{"formula": "a-InGaZnO4 (low density, 5.53 g/cc)", "case": "O atom (neighbours Ga at 1.90 Å (which has 4 O), Ga at 1.95 Å (4 O), Ga at 1.98 Å (4 O); 2.73 Å from the defect) at an O vacancy holding one H (charge -1; as H on metal; the missing O was bonded to 1 Ga and 3 Zn; nearest metals Zn at 2.0 Å, Ga at 2.2 Å, Zn at 2.5 Å, Zn at 2.5 Å and Zn at 2.7 Å)", "xc": "r2SCAN", "remark": "not checked against measurements; a learned potential made the glass; it may ionize in a larger cell; metals trap two of the electrons, and in HSE06 such forms are almost never as stable as charge +1; without the cell's charged background, about 0.2 eV higher per unit of positive charge; with the core hole its sign may differ", "O 1s BE shift (initial state only) vs. mean O BE of the defect-free film [eV]": 0.67, "change in the atom's initial-state O 1s binding energy on introducing the defect [eV]": 0.79}
{"formula": "amorphous In-Ga-Zn-O (In:Ga:Zn = 2:1:1)", "case": "O atom (bonded to 2 In and 1 Ga; 2.96 Å from the defect) at an O vacancy holding one H (charge +1; as H on metal; the missing O was bonded to 3 In and 1 Ga; nearest metals In at 2.0 Å, Ga at 2.0 Å, In at 2.7 Å, In at 3.3 Å and Ga at 3.6 Å)", "xc": "r2SCAN", "remark": "not checked against measurements; a learned potential made the glass; without the cell's charged background, about 0.2 eV higher per unit of positive charge; with the core hole its sign may differ", "O 1s BE shift (initial state only) vs. mean O BE of the defect-free film [eV]": 0.43, "change in the atom's initial-state O 1s binding energy on introducing the defect [eV]": 0.42}
{"formula": "amorphous In-Ga-O with In:Ga = 1:1", "case": "O atom (bonded to 3 Ga; 2.88 Å from the defect) at an O vacancy (charge 0; the missing O was bonded to 1 In and 2 Ga; nearest metals Ga at 1.7 Å, Ga at 1.7 Å, In at 2.5 Å, In at 2.9 Å and Ga at 3.2 Å)", "xc": "r2SCAN", "remark": "not checked against measurements; a learned potential made the glass; with the core hole its sign may differ", "O 1s BE shift (initial state only) vs. mean O BE of the defect-free film [eV]": -0.62, "change in the atom's initial-state O 1s binding energy on introducing the defect [eV]": -0.04}
{"formula": "amorphous In-Ga-Zn-O (In:Ga:Zn = 4:2:3)", "case": "O atom (bonded to 2 In and 1 Zn; 2.98 Å from the defect) at interstitial H (charge -1; as a hydroxyl; nearest metals In at 2.3 Å, Zn at 2.5 Å, In at 2.6 Å, Zn at 2.8 Å and In at 2.9 Å)", "xc": "r2SCAN", "remark": "not checked against measurements; a learned potential made the glass; metals trap two of the electrons, and in HSE06 such forms are almost never as stable as charge +1; includes a lasting rearrangement of the glass; without the cell's charged background, about 0.2 eV higher per unit of positive charge; with the core hole its sign may differ", "O 1s BE shift (initial state only) vs. mean O BE of the defect-free film [eV]": 0.00, "change in the atom's initial-state O 1s binding energy on introducing the defect [eV]": 0.32}
{"formula": "amorphous In-Ga-Zn oxide (In:Ga:Zn = 1:3:6)", "case": "O atom (bonded to 1 In, 1 Ga and 1 Zn; 3.63 Å from the defect) at an O vacancy (charge +2; the missing O was bonded to 1 In, 1 Ga and 1 Zn; nearest metals Ga at 2.3 Å, Zn at 2.4 Å, In at 2.5 Å, Ga at 2.7 Å and Zn at 3.2 Å)", "xc": "r2SCAN", "remark": "not checked against measurements; a learned potential made the glass; without the cell's charged background, about 0.2 eV higher per unit of positive charge; with the core hole its sign may differ", "O 1s BE shift (initial state only) vs. mean O BE of the defect-free film [eV]": -0.08, "change in the atom's initial-state O 1s binding energy on introducing the defect [eV]": 0.17}
{"formula": "amorphous In-Ga-Zn-O (In:Ga:Zn = 5:1:6)", "case": "O atom (neighbours Zn at 1.91 Å (which has 4 O), Zn at 1.98 Å (4 O), In at 2.10 Å (4 O); 1.74 Å from the defect) at an O vacancy (charge +2; the missing O was bonded to 2 In and 2 Zn; nearest metals In at 2.2 Å, Zn at 2.2 Å, Zn at 2.2 Å, In at 2.3 Å and Zn at 3.6 Å)", "xc": "r2SCAN", "remark": "not checked against measurements; a learned potential made the glass; includes a lasting rearrangement of the glass; without the cell's charged background, about 0.2 eV higher per unit of positive charge; with the core hole its sign may differ", "O 1s BE shift (initial state only) vs. mean O BE of the defect-free film [eV]": 0.20, "change in the atom's initial-state O 1s binding energy on introducing the defect [eV]": 0.91}
{"formula": "amorphous In-Ga-Zn-O (In:Ga:Zn = 3:1:1)", "case": "O atom (bonded to 1 In and 2 Ga; 2.70 Å from the defect) at an O vacancy holding one H (charge -1; as H on metal; the missing O was bonded to 2 In and 1 Zn; nearest metals Ga at 1.1 Å, Zn at 1.8 Å, Zn at 2.0 Å, In at 3.3 Å and Zn at 3.4 Å)", "xc": "r2SCAN", "remark": "not checked against measurements; a learned potential made the glass; it may ionize in a larger cell; metals trap two of the electrons, and in HSE06 such forms are almost never as stable as charge +1; without the cell's charged background, about 0.2 eV higher per unit of positive charge; with the core hole its sign may differ", "O 1s BE shift (initial state only) vs. mean O BE of the defect-free film [eV]": -0.10, "change in the atom's initial-state O 1s binding energy on introducing the defect [eV]": -0.62}
{"formula": "amorphous In-Ga-Zn oxide (In:Ga:Zn = 1:3:2)", "case": "O atom (bonded to 3 In and 1 Zn; 3.88 Å from the defect) at an O vacancy holding one H (charge -1; as H on metal; the missing O was bonded to 1 In, 1 Ga and 2 Zn; nearest metals Zn at 1.4 Å, Ga at 1.6 Å, Zn at 2.3 Å, In at 2.4 Å and Ga at 3.4 Å)", "xc": "r2SCAN", "remark": "not checked against measurements; a learned potential made the glass; it may ionize in a larger cell; metals trap two of the electrons, and in HSE06 such forms are almost never as stable as charge +1; without the cell's charged background, about 0.2 eV higher per unit of positive charge; with the core hole its sign may differ", "O 1s BE shift (initial state only) vs. mean O BE of the defect-free film [eV]": 0.04, "change in the atom's initial-state O 1s binding energy on introducing the defect [eV]": -0.06}
{"formula": "amorphous In-Ga-Zn oxide (In:Ga:Zn = 10:1:1)", "case": "O atom (bonded to 4 In; to 3 In without the defect; 3.29 Å from the defect) at an O vacancy (charge +2; the missing O was bonded to 4 In; nearest metals In at 2.1 Å, In at 2.3 Å, In at 2.7 Å, In at 2.9 Å and In at 3.2 Å)", "xc": "r2SCAN", "remark": "not checked against measurements; a learned potential made the glass; without the cell's charged background, about 0.2 eV higher per unit of positive charge; with the core hole its sign may differ", "O 1s BE shift (initial state only) vs. mean O BE of the defect-free film [eV]": 0.31, "change in the atom's initial-state O 1s binding energy on introducing the defect [eV]": 0.39}
{"formula": "amorphous In-Ga-Zn-O (In:Ga:Zn = 1:1:2)", "case": "O atom (bonded to 2 In, 1 Ga and 1 Zn; 2.86 Å from the defect) at an O vacancy (charge 0; the missing O was bonded to 1 Ga and 2 Zn; nearest metals Ga at 1.5 Å, Zn at 1.6 Å, Zn at 1.7 Å, Zn at 3.2 Å and Ga at 3.3 Å)", "xc": "r2SCAN", "remark": "not checked against measurements; a learned potential made the glass; with the core hole its sign may differ", "O 1s BE shift (initial state only) vs. mean O BE of the defect-free film [eV]": -0.04, "change in the atom's initial-state O 1s binding energy on introducing the defect [eV]": -0.04}
{"formula": "amorphous Ga-Zn-O with Ga:Zn = 1:5", "case": "O atom (bonded to 1 Ga and 3 Zn; 3.29 Å from the defect) at interstitial H (charge -1; as a hydroxyl; nearest metals Zn at 2.4 Å, Zn at 2.4 Å, Zn at 2.4 Å, Ga at 2.9 Å and Zn at 2.9 Å)", "xc": "r2SCAN", "remark": "not checked against measurements; a learned potential made the glass; metals trap two of the electrons, and in HSE06 such forms are almost never as stable as charge +1; without the cell's charged background, about 0.2 eV higher per unit of positive charge; with the core hole its sign may differ", "O 1s BE shift (initial state only) vs. mean O BE of the defect-free film [eV]": 0.29, "change in the atom's initial-state O 1s binding energy on introducing the defect [eV]": 0.05}
{"formula": "amorphous Ga-Zn-O with Ga:Zn = 1:1", "case": "O atom (bonded to 2 Ga and 1 Zn; 3.57 Å from the defect) at an O vacancy (charge 0; the missing O was bonded to 1 Ga and 3 Zn; nearest metals Ga at 1.6 Å, Zn at 1.8 Å, Zn at 2.5 Å, Zn at 2.7 Å and Ga at 3.6 Å)", "xc": "r2SCAN", "remark": "not checked against measurements; a learned potential made the glass; with the core hole its sign may differ", "O 1s BE shift (initial state only) vs. mean O BE of the defect-free film [eV]": 0.15, "change in the atom's initial-state O 1s binding energy on introducing the defect [eV]": 0.09}
{"formula": "amorphous In-Zn-O with In:Zn = 1:3", "case": "O atom (bonded to 1 In and 3 Zn; to 4 Zn without the defect; 3.84 Å from the defect) at interstitial H (charge -1; as a hydroxyl; nearest metals Zn at 2.0 Å, Zn at 2.2 Å, Zn at 2.6 Å, In at 2.6 Å and Zn at 2.7 Å)", "xc": "r2SCAN", "remark": "not checked against measurements; a learned potential made the glass; it may ionize in a larger cell; metals trap two of the electrons, and in HSE06 such forms are almost never as stable as charge +1; without the cell's charged background, about 0.2 eV higher per unit of positive charge; with the core hole its sign may differ", "O 1s BE shift (initial state only) vs. mean O BE of the defect-free film [eV]": 0.24, "change in the atom's initial-state O 1s binding energy on introducing the defect [eV]": -0.41}
{"formula": "amorphous In-Ga oxide (In:Ga = 3:1)", "case": "O atom (bonded to 1 In and 2 Ga; 3.52 Å from the defect) at interstitial H (charge -1; as a hydroxyl; nearest metals Ga at 2.5 Å, Ga at 2.5 Å, In at 2.5 Å, In at 2.6 Å and In at 2.7 Å)", "xc": "r2SCAN", "remark": "not checked against measurements; a learned potential made the glass; metals trap two of the electrons, and in HSE06 such forms are almost never as stable as charge +1; without the cell's charged background, about 0.2 eV higher per unit of positive charge; with the core hole its sign may differ", "O 1s BE shift (initial state only) vs. mean O BE of the defect-free film [eV]": -0.19, "change in the atom's initial-state O 1s binding energy on introducing the defect [eV]": 0.00}
{"formula": "amorphous Ga-Zn oxide (Ga:Zn = 2:1)", "case": "O atom (bonded to 2 Ga and 1 Zn; 2.86 Å from the defect) at an O vacancy holding one H (charge +1; as H on metal; the missing O was bonded to 3 Ga; nearest metals Ga at 1.8 Å, Ga at 2.0 Å, Ga at 2.3 Å, Ga at 3.3 Å and Zn at 3.4 Å)", "xc": "r2SCAN", "remark": "not checked against measurements; a learned potential made the glass; without the cell's charged background, about 0.2 eV higher per unit of positive charge; with the core hole its sign may differ", "O 1s BE shift (initial state only) vs. mean O BE of the defect-free film [eV]": 1.01, "change in the atom's initial-state O 1s binding energy on introducing the defect [eV]": 0.31}
{"formula": "amorphous In-Ga-Zn-O (In:Ga:Zn = 1:1:4)", "case": "O atom (of a hydroxyl; neighbours Zn at 1.99 Å (which has 4 O), Zn at 2.03 Å (5 O); H at 0.969 Å; 0.97 Å from the defect) at interstitial H (charge -1; as a hydroxyl; nearest metals Zn at 2.4 Å, Zn at 2.4 Å, Ga at 3.1 Å, In at 3.4 Å and Ga at 3.4 Å)", "xc": "r2SCAN", "remark": "not checked against measurements; a learned potential made the glass; metals trap two of the electrons, and in HSE06 such forms are almost never as stable as charge +1; without the cell's charged background, about 0.2 eV higher per unit of positive charge; with the core hole its sign may differ", "O 1s BE shift (initial state only) vs. mean O BE of the defect-free film [eV]": -0.21, "change in the atom's initial-state O 1s binding energy on introducing the defect [eV]": 0.04}
{"formula": "amorphous In-Ga-Zn-O (In:Ga:Zn = 1:2:1)", "case": "O atom (bonded to 3 Ga; 3.82 Å from the defect) at interstitial H (charge -1; as a hydroxyl; nearest metals Ga at 2.4 Å, Zn at 2.5 Å, Zn at 2.5 Å, In at 2.6 Å and Ga at 2.8 Å)", "xc": "r2SCAN", "remark": "not checked against measurements; a learned potential made the glass; metals trap two of the electrons, and in HSE06 such forms are almost never as stable as charge +1; without the cell's charged background, about 0.2 eV higher per unit of positive charge; with the core hole its sign may differ", "O 1s BE shift (initial state only) vs. mean O BE of the defect-free film [eV]": 0.83, "change in the atom's initial-state O 1s binding energy on introducing the defect [eV]": 0.17}
{"formula": "In2O3 in the amorphous phase", "case": "O atom (bonded to 3 In; 3.30 Å from the defect) at interstitial H (charge -1; as a hydroxyl; nearest metals In at 2.3 Å, In at 2.6 Å, In at 2.7 Å, In at 2.8 Å and In at 3.0 Å)", "xc": "r2SCAN", "remark": "not checked against measurements; a learned potential made the glass; it may ionize in a larger cell; metals trap two of the electrons, and in HSE06 such forms are almost never as stable as charge +1; includes a lasting rearrangement of the glass; without the cell's charged background, about 0.2 eV higher per unit of positive charge; with the core hole its sign may differ", "O 1s BE shift (initial state only) vs. mean O BE of the defect-free film [eV]": -0.29, "change in the atom's initial-state O 1s binding energy on introducing the defect [eV]": -0.10}
{"formula": "amorphous In-Ga-Zn oxide (In:Ga:Zn = 3:2:1)", "case": "O atom (neighbours Ga at 1.83 Å (which has 4 O), Ga at 1.88 Å (4 O), Ga at 1.92 Å (5 O); 2.4 Å from the defect) at an O vacancy (charge 0; the missing O was bonded to 2 In and 2 Ga; nearest metals In at 1.9 Å, Ga at 2.2 Å, In at 2.3 Å, Ga at 2.4 Å and In at 2.9 Å)", "xc": "r2SCAN", "remark": "not checked against measurements; a learned potential made the glass; with the core hole its sign may differ", "O 1s BE shift (initial state only) vs. mean O BE of the defect-free film [eV]": 0.58, "change in the atom's initial-state O 1s binding energy on introducing the defect [eV]": 0.36}
{"formula": "amorphous In-Zn-O with In:Zn = 5:1", "case": "O atom (bonded to 3 In; 2.73 Å from the defect) at an O vacancy holding one H (charge +1; as H on metal; the missing O was bonded to 3 In; nearest metals In at 2.1 Å, In at 2.3 Å, In at 2.5 Å, In at 3.1 Å and In at 3.2 Å)", "xc": "r2SCAN", "remark": "not checked against measurements; a learned potential made the glass; without the cell's charged background, about 0.2 eV higher per unit of positive charge; with the core hole its sign may differ", "O 1s BE shift (initial state only) vs. mean O BE of the defect-free film [eV]": -0.14, "change in the atom's initial-state O 1s binding energy on introducing the defect [eV]": 0.21}
{"formula": "amorphous In-Ga-O with In:Ga = 1:2", "case": "O atom (bonded to 1 In and 2 Ga; 2.81 Å from the defect) at an O vacancy holding two H (charge 0; as two H on metals; the missing O was bonded to 4 Ga; nearest metals Ga at 1.6 Å, Ga at 2.1 Å, Ga at 2.3 Å, Ga at 2.3 Å and Ga at 3.2 Å)", "xc": "r2SCAN", "remark": "not checked against measurements; a learned potential made the glass; with the core hole its sign may differ", "O 1s BE shift (initial state only) vs. mean O BE of the defect-free film [eV]": -0.23, "change in the atom's initial-state O 1s binding energy on introducing the defect [eV]": -0.03}
{"formula": "Ga2O3 in the amorphous phase", "case": "O atom (bonded to 3 Ga; 3.86 Å from the defect) at an O vacancy holding two H (charge +2; as one H on metal and a hydroxyl; the missing O was bonded to 3 Ga; nearest metals Ga at 1.8 Å, Ga at 1.9 Å, Ga at 2.2 Å, Ga at 2.8 Å and Ga at 2.9 Å)", "xc": "r2SCAN", "remark": "not checked against measurements; a learned potential made the glass; without the cell's charged background, about 0.2 eV higher per unit of positive charge; with the core hole its sign may differ", "O 1s BE shift (initial state only) vs. mean O BE of the defect-free film [eV]": -0.40, "change in the atom's initial-state O 1s binding energy on introducing the defect [eV]": 0.04}
{"formula": "amorphous In-Ga-Zn-O (In:Ga:Zn = 4:1:1)", "case": "O atom (bonded to 2 In and 2 Ga; 3.11 Å from the defect) at an O vacancy (charge 0; the missing O was bonded to 2 In and 2 Ga; nearest metals Ga at 1.5 Å, Ga at 1.7 Å, In at 2.3 Å, In at 2.4 Å and Ga at 3.4 Å)", "xc": "r2SCAN", "remark": "not checked against measurements; a learned potential made the glass; the structure isn't a minimum in HSE06; with the core hole its sign may differ", "O 1s BE shift (initial state only) vs. mean O BE of the defect-free film [eV]": 0.49, "change in the atom's initial-state O 1s binding energy on introducing the defect [eV]": 0.08}
{"formula": "amorphous In-Ga-Zn-O (In:Ga:Zn = 2:1:3)", "case": "O atom (bonded to 1 In, 1 Ga and 1 Zn; 3.61 Å from the defect) at an O vacancy holding two H (charge +2; as one H on metal and a hydroxyl; the missing O was bonded to 1 In and 3 Zn; nearest metals Zn at 1.7 Å, Zn at 2.2 Å, Zn at 2.2 Å, In at 2.5 Å and Zn at 3.0 Å)", "xc": "r2SCAN", "remark": "not checked against measurements; a learned potential made the glass; without the cell's charged background, about 0.2 eV higher per unit of positive charge; with the core hole its sign may differ", "O 1s BE shift (initial state only) vs. mean O BE of the defect-free film [eV]": 0.33, "change in the atom's initial-state O 1s binding energy on introducing the defect [eV]": 0.02}
{"formula": "amorphous Ga-Zn oxide (Ga:Zn = 5:1)", "case": "O atom (bonded to 2 Ga and 1 Zn; to 3 Ga without the defect; 2.82 Å from the defect) at an O vacancy holding one H (charge +1; as H on metal; the missing O was bonded to 2 Ga and 1 Zn; nearest metals Ga at 1.9 Å, Ga at 2.0 Å, Ga at 3.2 Å, Ga at 3.3 Å and Zn at 3.5 Å)", "xc": "r2SCAN", "remark": "not checked against measurements; a learned potential made the glass; without the cell's charged background, about 0.2 eV higher per unit of positive charge; with the core hole its sign may differ", "O 1s BE shift (initial state only) vs. mean O BE of the defect-free film [eV]": -0.28, "change in the atom's initial-state O 1s binding energy on introducing the defect [eV]": 0.06}
{"formula": "amorphous In-Ga-Zn-O (In:Ga:Zn = 2:3:1)", "case": "O atom (bonded to 2 In and 2 Zn; 3.77 Å from the defect) at an O vacancy holding two H (charge +2; as one H on metal and a hydroxyl; the missing O was bonded to 2 In, 1 Ga and 1 Zn; nearest metals Ga at 1.8 Å, In at 2.2 Å, Zn at 2.5 Å, In at 2.5 Å and In at 3.6 Å)", "xc": "r2SCAN", "remark": "not checked against measurements; a learned potential made the glass; without the cell's charged background, about 0.2 eV higher per unit of positive charge; with the core hole its sign may differ", "O 1s BE shift (initial state only) vs. mean O BE of the defect-free film [eV]": 0.47, "change in the atom's initial-state O 1s binding energy on introducing the defect [eV]": 0.14}